Simulation summary

With PBE, we obtain for tetragonal PbCdSSe (P4/mmm) a density ρ of 7.020 g/cm³, an average nearest-neighbour interatomic distance of 2.891 Å, a unit-cell parameter a of 4.197 Å, a lattice parameter c of 5.782 Å and a mean distance d_avg of the 6 nearest atoms from the Cd site of 2.942 Å.
With PBEsol, we obtain for trigonal Si3C (P3m1) (+2.4% equibiaxial strain in (0001), other strain components zero) a D(E) averaged from about 0.4 eV below to about 0.4 eV above E_F of 0.187 states/eV per atom, a strain energy per atom of 10.28 meV atom⁻¹ and an average in-plane stress (tensile positive) of 5.187 GPa.